Calculated properties

With DFT-r2SCAN, we obtain for H_i defect in amorphous In-Zn oxide, cation ratio In:Zn = 1:1 (charge +1, as a hydroxyl whose O is bonded to In at 2.07 Å, In at 2.30 Å, In at 2.47 Å, with the next O 1.53 Å from H) (remark: a learned potential made the glass; this method's wavenumbers just missed their lab check) an O-H stretching frequency in the harmonic approximation of 2790 1/cm, an O–H bond length of 1.010 Å and a H Bader charge of 0.63 e. Calculations on H_i in amorphous InGaZnO4 with a low mass density of 4.75 g/cm³ (charge -1, as a hydroxyl whose O is bonded to Ga at 1.94 Å, Zn at 2.07 Å, Zn at 2.44 Å, with the next O 1.81 Å from H) with DFT-r2SCAN (remark: a learned potential made the glass; this method's wavenumbers just missed their lab check) yield an O-H stretching frequency in the harmonic approximation of 3256 1/cm, an O–H bond length of 0.990 Å and a H Bader charge of 0.61 e. With DFT-r2SCAN, we obtain for interstitial H in amorphous In-Ga-Zn oxide (In:Ga:Zn = 1:4:1) (charge -1, as a hydroxyl whose O is bonded to Ga at 1.97 Å, Ga at 2.08 Å, Ga at 2.11 Å, with the next O 1.65 Å from H) (remark: a learned potential made the glass; this method's wavenumbers just missed their lab check) an O-H stretching frequency in the harmonic approximation of 3162 1/cm, an O–H bond length of 0.990 Å and a H Bader charge of 0.62 e. With DFT-r2SCAN, we obtain for interstitial hydrogen in amorphous indium gallium zinc oxide (In:Ga:Zn = 2:3:1) (charge +1, as a hydroxyl whose O is bonded to In at 2.20 Å, In at 2.22 Å, with the next O 2.02 Å from H) (remark: a learned potential made the glass; this method's wavenumbers just missed their lab check) an O-H stretching frequency in the harmonic approximation of 3609 1/cm, an O–H bond length of 0.974 Å and a H Bader charge of 0.60 e. Calculations on H_i defect in amorphous Ga-Zn oxide, cation ratio Ga:Zn = 2:1 (charge -1, as a hydroxyl whose O is bonded to Zn at 1.95 Å, Zn at 2.04 Å, Zn at 2.08 Å, with the next O 1.71 Å from H) with DFT-r2SCAN (remark: a learned potential made the glass; this method's wavenumbers just missed their lab check) yield an O-H stretching frequency in the harmonic approximation of 3133 1/cm, an O–H bond length of 0.995 Å and a H Bader charge of 0.63 e. Calculations on H_i defect in amorphous Ga-Zn oxide, cation ratio Ga:Zn = 5:1 (charge +1, as a hydroxyl whose O is bonded to Ga at 1.84 Å, Zn at 2.08 Å, with the next O 2.06 Å from H) with DFT-r2SCAN (remark: a learned potential made the glass; this method's wavenumbers just missed their lab check) yield an O-H stretching frequency in the harmonic approximation of 3461 1/cm, an O–H bond length of 0.981 Å and a H Bader charge of 0.62 e. Calculations on interstitial hydrogen in amorphous indium gallium zinc oxide (In:Ga:Zn = 2:1:2) (charge -1, as a hydroxyl whose O is bonded to Zn at 2.13 Å, In at 2.21 Å, Zn at 2.21 Å, with the next O 2.69 Å from H) with DFT-r2SCAN (remark: a learned potential made the glass; this method's wavenumbers just missed their lab check) yield an O-H stretching frequency in the harmonic approximation of 3765 1/cm, an O–H bond length of 0.965 Å and a H Bader charge of 0.56 e. Calculations on H_i defect in amorphous In-Ga oxide, cation ratio In:Ga = 1:2 (charge +1, as a hydroxyl whose O is bonded to Ga at 1.85 Å, In at 2.35 Å, In at 2.49 Å, with the next O 1.65 Å from H) with DFT-r2SCAN (remark: a learned potential made the glass; this method's wavenumbers just missed their lab check) yield an O-H stretching frequency in the harmonic approximation of 2831 1/cm, an O–H bond length of 1.013 Å and a H Bader charge of 0.65 e. Calculations on interstitial H in amorphous In-Zn oxide (In:Zn = 1:3) (charge +1, as a hydroxyl whose O is bonded to Zn at 2.04 Å, Zn at 2.05 Å, In at 2.21 Å, with the next O 1.66 Å from H) with DFT-r2SCAN (remark: a learned potential made the glass; this method's wavenumbers just missed their lab check) yield an O-H stretching frequency in the harmonic approximation of 2962 1/cm, an O–H bond length of 1.005 Å and a H Bader charge of 0.63 e. With DFT-r2SCAN, we obtain for interstitial hydrogen in amorphous indium gallium zinc oxide (In:Ga:Zn = 1:2:1) (charge -1, as a hydroxyl whose O is bonded to Ga at 1.88 Å, Ga at 2.20 Å, Zn at 2.22 Å, with the next O 2.5 Å from H) (remark: a learned potential made the glass; this method's wavenumbers just missed their lab check) an O-H stretching frequency in the harmonic approximation of 3686 1/cm, an O–H bond length of 0.969 Å and a H Bader charge of 0.59 e. Calculations on hydrogen interstitial (H_i) in amorphous In2O3 (charge +1, as a hydroxyl whose O is bonded to In at 2.28 Å, In at 2.32 Å, In at 2.33 Å, with the next O 2.0 Å from H) with DFT-r2SCAN (remark: a learned potential made the glass; this method's wavenumbers just missed their lab check) yield an O-H stretching frequency in the harmonic approximation of 3438 1/cm, an O–H bond length of 0.982 Å and a H Bader charge of 0.61 e. Calculations on interstitial H in amorphous Ga-Zn oxide (Ga:Zn = 1:5) (charge -1, as a hydroxyl whose O is bonded to Zn at 1.97 Å, Zn at 2.05 Å, Zn at 2.06 Å, with the next O 2.1 Å from H) with DFT-r2SCAN (remark: a learned potential made the glass; this method's wavenumbers just missed their lab check) yield an O-H stretching frequency in the harmonic approximation of 3481 1/cm, an O–H bond length of 0.980 Å and a H Bader charge of 0.62 e.